Calculated properties

r²SCAN on r²SCAN+rVV10 geometries gives a free-standing (001) film of 6 cation layers cut from monoclinic (P21/c) ZrO2 (2×1 cell, bare, doped with 1 Zn for Zr and 1 O vacancy per 54 Å² cell, dopants in the middle layers) (remark: not checked against measurements; the doped film is only metastable) a dissolution energy of wurtzite ZnO in the host, releasing monoclinic ZrO2 of 1.608 eV per Zn and a size of the change in the vacuum-level discontinuity caused by doping of 0.22 eV.